{"formula": "bilayer of ZrSSe (Se-Zr-S from the bottom) on GaSe in AbbA AbC stacking", "case": "site letters run upward, cations lowercase and anions uppercase, layers constrained to equal in-plane lattice constants", "xc": "LDA", "remark": "not checked against measurements", "energy difference from the AbbA BcA-stacked bilayer [meV per unit cell]": 73.33, "distance from the top atomic plane of the lower layer to the bottom atomic plane of the upper layer [angstrom]": 3.624, "ΔV (top vacuum − bottom vacuum) [mV]": -144.0}